Calculated properties

We ran PBEsol (partly with r²SCAN force constants) + T-matrix and Boltzmann transport on Be on Si's site in 4H-SiC (P63mc) (4H polytype, hexagonal (h) Si site, charge -2, no free-carrier scattering, 1e20 defects/cm³, averaged over directions) (remark: the same calculation in r2SCAN missed its lab check on dopants that give free carriers; the defect's scattering is probably a little low; the change in the bonds probably reaches beyond the atoms calculated) and found that its k_L (T = 200 K) is 639 W m⁻¹ K⁻¹, its k_L (T = 400 K) is 222 W m⁻¹ K⁻¹ and its k_L (T = 600 K) is 136 W m⁻¹ K⁻¹.